DFT results

| formula | space group | expt. | theory | E_form [eV per atom] |
|---|---|---|---|---|
| HfGa2Al | I4/mmm, no. 139 | - | DFT-r2SCAN | -0.37 |
| ZnO | Immm, no. 71 | ZnO (zincite, P63mc): formation enthalpy = -348.3 kJ/mol (298 K) | DFT-HSE06 | -1.46 |